First-principles data

Formula, Method, Hf-N separation at the saddle point for the dissociating bond [Å], "ν_imag of the transition state (magnitude, slab frozen) [1/cm]", net QTAIM charge on the adsorbate in the transition state [e], Zero-point energy correction to the forward activation energy [eV]
reaction Hf(N(CH3)2)Cp(NH)* → Hf(N(CH3)2)(Cp)* + NH* on Hf/N-terminated HfN(100), rev-vdW-DF2, 3.08, 185, -1.04, -0.06